Simulation summary

| compound | symmetry | case | theory | volume [Å³ per atom] |
|---|---|---|---|---|
| ordered Mg₀.₂₅Cd₀.₂₅Zn₀.₅Te | Cm | +0.75% isotropic strain within the (001) plane | r²SCAN | 31.6 |
| HfSnO₄ | Cmmm | - | AM05 | 12.6 |
| lanthanum lutetium oxide | P3m1 | -1% isotropic strain within the (0001) plane | r²SCAN | 14.5 |
| ordered Ba₀.₅Sr₀.₅TiO₃ | Fm3̄m | +1.2% isotropic strain within the (110) plane | LDA | 12.1 |